{"formula": "cotunnite hafnia", "case": "ε_biax = +2.4% in the (001) plane", "xc": "PET-MAD-S 1.6 (machine-learned potential)", "E_strain [meV/atom]": 15.02, "mean in-plane stress σ∥ (positive = tensile) [GPa]": 9.696}
{"formula": "trigonal germanium monosulfide (GeS)", "sg": "P3m1", "case": "+2% biaxial (0001) strain at constant perpendicular cell length", "xc": "LDA", "remark": "doubtful: it relaxed to a cell whose proportions differ from the given one's by over 8%", "E_strain [meV/atom]": 6.074, "mean in-plane stress σ∥ (positive = tensile) [GPa]": 2.183}
{"formula": "Na2CaHfTe4", "sg": "P2/m", "case": "-0.8% biaxial strain in the (001) plane", "xc": "rev-vdW-DF2", "E_strain [meV/atom]": 0.822, "mean in-plane stress σ∥ (positive = tensile) [GPa]": -0.544}
{"formula": "β-cristobalite silica", "sg": "I-42d", "case": "+4.5% biaxial (110) strain at constant perpendicular cell length", "xc": "r²SCAN+D3(BJ)", "E_strain [meV/atom]": 16.68, "mean in-plane stress σ∥ (positive = tensile) [GPa]": 3.879}